Calculated properties

As measured, the (001) surface of Ag (Fm-3m) has a work function of 4.64 eV (fcc, single crystal, (001) face). Calculations on a (001)-oriented surface of Ag (metallic silver) (10.4 Å film) with DFT (PBEsol) yield a WF of 4.35 eV.

With DFT (PBEsol), we obtain for a (010)-oriented surface of NbPt2 in Immm (9.9 Å film) a WF of 4.44 eV.

Calculations on a (100)-oriented surface of NiZnAl4 in I422 (15.1 Å film) with DFT (PBEsol) yield a WF of 4.33 eV.

With DFT (PBE), we obtain for the (010) surface of Ta2AsP in Imm2 (6.8 Å film) a WF of 4.72 eV.